Within HSE06, MgLa$_3$Al$_2$ (P$\bar{3}$m1) is found to have a density of states within about 0.4 eV of the Fermi level of 0.553 states/eV per atom.
The (11$\bar{2}$0) facet of ordered Ba$_{0.5}$Sr$_{0.5}$CuSi (P$\bar{3}$m1) (8.2 Å thick film) was studied in PBEsol, where its surface energy equals 0.97 J/m².